DFT results

Calculations on Mn3Fe3Sn2 [Pm] with DFT (r2SCAN) (remark: doubtful: it includes the strain energy of another functional's geometry) yield an energy relative to the composition-weighted average of Mn₃Sn and Fe₃Sn in their P63/mmc forms of -14.56 meV atom⁻¹.